Simulation summary

Q: What does DFT-HSE06 give for Ca on Ga's site next to interstitial Li in wurtzite GaN [P63mc] (charge +1, spin 1/2, about Cs symmetry, nucleus: N with 3 Ga at 1.96 to 2.00 Å and 1 Ca at 2.17 Å, with the most spin)?
A: The atomic p spin population ρ$_p$ (PAW sphere) is 0.516 electrons.

Task: estimate the DFT-HSE06 result for a Ca–Fe defect pair ($\mathrm{Ca_{Ga}}$–$\mathrm{Fe_{Ga}}$) in β-Ga$_2$O$_3$ [C2/m] (charge +1, spin 3/2, on the Ga site with 6 O at a mean 2.00 Å and the Ga site with 6 O at a mean 2.00 Å, about C1 symmetry, nucleus: O with 1 Fe at 1.74 Å, 1 Ga at 1.92 Å and 1 Ca at 2.28 Å, 1.74 Å from the atom with the most spin) (remark: the ground state is unsure).
Answer: atomic p spin population ρ$_p$ (PAW sphere) 0.162 electrons

Q: What does DFT-HSE06 give for a Si–vacancy defect pair ($\mathrm{Si_{Hf}}$–$\mathrm{V_{Hf}}$) in hafnon (HfO$_4$Si) (charge -1, spin 1/2, about C1 symmetry, nucleus: O with 1 Si at 1.63 Å and 2 Hf at 2.11 to 2.32 Å, 2.78 Å from the atom with the most spin)?
A: The atomic p spin population ρ$_p$ (PAW sphere) is 0.023 electrons.

Task: estimate the DFT-HSE06 result for a F–vacancy defect pair ($\mathrm{F_{O}}$–$\mathrm{V_{Y}}$) in cubic O$_3$Y$_2$ [Ia$\bar{3}$] (charge -1, spin 1/2, on the Y site with 6 O at a mean 2.28 Å, about C1 symmetry, nucleus: O with 3 Y at 2.15 to 2.21 Å, 3.19 Å from the atom with the most spin) (remark: this charge is never the stable one).
Answer: atomic p spin population ρ$_p$ (PAW sphere) 0.021 electrons

Q: What does DFT-HSE06 give for Au replacing Al in wurtzite AlN (charge +1, spin 3/2, about C3v symmetry, nucleus: N with 3 Al at 1.89 to 1.90 Å and 1 Au at 2.12 Å, 2.12 Å from the atom with the most spin)?
A: The atomic p spin population ρ$_p$ (PAW sphere) is 0.283 electrons.

Task: estimate the DFT-HSE06 result for Lu on Hf's site next to Y on Hf's site in monoclinic HfO2 [P21/c] (charge -1, spin 1/2, about C1 symmetry, nucleus: O with 2 Hf at 1.99 to 2.11 Å and 1 Y at 2.17 Å, 2.92 Å from the atom with the most spin) (remark: this charge is never the stable one).
Answer: atomic p spin population ρ$_p$ (PAW sphere) 0.023 electrons

Q: What does DFT-HSE06 give for Bi replacing Zr in baddeleyite (O$_2$Zr) (charge 0, spin 1/2, about C1 symmetry, nucleus: O with 3 Zr at 2.16 to 2.27 Å and 1 Bi at 2.28 Å, 2.28 Å from the atom with the most spin) (remark: this charge is never the stable one)?
A: The atomic p spin population ρ$_p$ (PAW sphere) is 0.082 electrons.

Task: estimate the DFT-HSE06 result for a Ga–H defect pair ($\mathrm{Ga_{Hf}}$–$\mathrm{H_{i}}$) in ordered Hf$_{0.5}$Zr$_{0.5}$O$_2$ [Pc] (polar orthorhombic phase, Hf and Zr in alternate (001) planes, charge +1, spin 1/2, about C1 symmetry, nucleus: O with 1 Hf at 2.02 Å, 1 Zr at 2.14 Å and 1 O at 2.27 Å, with the most spin) (remark: a lower, rearranged state exists).
Answer: atomic p spin population ρ$_p$ (PAW sphere) 0.492 electrons

Q: What does DFT-HSE06 give for a Hf–S defect pair ($\mathrm{Hf_{Si}}$–$\mathrm{S_{O}}$) in α-quartz O$_2$Si [P3$_2$21] (charge +3, spin 1/2, about C1 symmetry, nucleus: O with 2 Si at 1.59 to 1.64 Å, 3.01 Å from the atom with the most spin)?
A: The atomic p spin population ρ$_p$ (PAW sphere) is 0.007 electrons.

Q: What does DFT-HSE06 give for Cr replacing B in c-BN (charge 0, spin 3/2, about C2v symmetry, nucleus: N with 3 B at 1.49 to 1.53 Å and 1 Cr at 1.81 Å, 1.81 Å from the atom with the most spin, mean of 2 alike)?
A: The atomic p spin population ρ$_p$ (PAW sphere) is 0.011 electrons.

Q: What does DFT-HSE06 give for a Hf–O defect pair ($\mathrm{Hf_{Si}}$–$\mathrm{O_{i}}$) in β-N$_4$Si$_3$ (charge -1, spin 1/2, about C1 symmetry, nucleus: O with 1 Si at 1.79 Å, 1 Hf at 2.04 Å and 1 N at 2.06 Å, part of the defect and with the most spin) (remark: this charge is never the stable one)?
A: The atomic p spin population ρ$_p$ (PAW sphere) is 0.420 electrons.

Q: What does DFT-HSE06 give for a Mg–Zn defect pair ($\mathrm{Mg_{Al}}$–$\mathrm{Zn_{Al}}$) in α-Al$_2$O$_3$ [R$\bar{3}$c] (charge +1, spin 3/2, about C1 symmetry, nucleus: O with 2 Al at 1.85 to 1.93 Å, 1 Mg at 1.95 Å and 1 Zn at 1.98 Å, 4.2 Å from the atom with the most spin)?
A: The atomic p spin population ρ$_p$ (PAW sphere) is 0.296 electrons.

Task: estimate the DFT-HSE06 result for a N–O defect pair ($\mathrm{N_{C}}$–$\mathrm{O_{C}}$) in C [Fd$\bar{3}$m] (charge 0, spin 1/2, about Cs symmetry, nucleus: O with 2 C at 1.39 Å, part of the defect, 2.01 Å from the atom with the most spin).
Answer: atomic p spin population ρ$_p$ (PAW sphere) 0.067 electrons

Q: What does DFT-HSE06 give for a Cu–Sn defect pair ($\mathrm{Cu_{Zn}}$–$\mathrm{Sn_{Zn}}$) in wurtzite OZn [P6$_3$mc] (charge +2, spin 1/2, about C1 symmetry, nucleus: O with 1 Cu at 1.91 Å and 3 Zn at 1.97 to 2.00 Å, 1.91 Å from the atom with the most spin)?
A: The atomic p spin population ρ$_p$ (PAW sphere) is 0.075 electrons.

Task: estimate the DFT-HSE06 result for La on Zr's site in ZrSiO4 [I41/amd] (charge +1, spin 1, about C1 symmetry, nucleus: O with 1 Si at 1.65 Å and 1 Zr at 2.11 Å, with the most spin) (remark: the defect's images may have set the spin's place).
Answer: atomic p spin population ρ$_p$ (PAW sphere) 0.473 electrons

Q: What does DFT-HSE06 give for Ir replacing Sn in tetragonal rutile O$_2$Sn (charge +1, spin 1, about D2h symmetry, nucleus: O with 1 Ir at 1.94 Å and 2 Sn at 2.15 Å, 1.94 Å from the atom with the most spin, mean of 2 alike)?
A: The atomic p spin population ρ$_p$ (PAW sphere) is 0.112 electrons.

Task: estimate the DFT-HSE06 result for a C–O defect pair ($\mathrm{C_{N}}$–$\mathrm{O_{N}}$) in N$_2$OSi$_2$ [Cmc2$_1$] (charge +1, spin 1/2, about C1 symmetry, nucleus: O with 2 Si at 1.61 to 1.63 Å, 2.76 Å from the atom with the most spin).
Answer: atomic p spin population ρ$_p$ (PAW sphere) 0.015 electrons

Task: estimate the DFT-HSE06 result for Fe on Ge's site in rutile GeO2 [P42/mnm] (charge -1, spin 5/2, about D2h symmetry, nucleus: O with 3 Ge at 1.87 to 1.89 Å, 4.37 Å from the atom with the most spin, mean of 2 alike).
Answer: atomic p spin population ρ$_p$ (PAW sphere) 0.004 electrons